Calculations on initially clean w-ZnO(10-10) after exchanging 6.0 O per nm² for 2 F each (1.34 nm² slab cell) with r²SCAN+rVV10 (remark: from a provisional projection) yield a mean ICOHP of the intact back bonds to O before the modification (surface Zn bonded to 1 F of the added atoms) of -2.23 eV and a mean ICOHP of the intact back bonds to O after the modification (surface Zn bonded to 1 F of the added atoms) of -2.06 eV.
Calculations on hydroxylated α-Al2O3(0001), with 15.3 bridging OH per nm², after replacing 0.7 OH per nm² by F (1.37 nm² cell) with r²SCAN+rVV10 (remark: from a provisional projection) yield a mean ICOHP of the intact back bonds to O before the modification (surface Al bonded to 1 F of the added atoms) of -4.79 eV and a mean ICOHP of the intact back bonds to O after the modification (surface Al bonded to 1 F of the added atoms) of -4.88 eV.